Task: estimate the DFT (PBEsol) result for M'-YTaO4.
Answer: mean bond length at the Y site for 8-fold coordination 2.354 Å

Task: estimate the DFT (PBE) result for monoclinic YLuTa2O8 (No. 3).
Answer: mean bond length at the Y site for 8-fold coordination 2.403 Å and mean bond length at the Lu site for 8-fold coordination 2.388 Å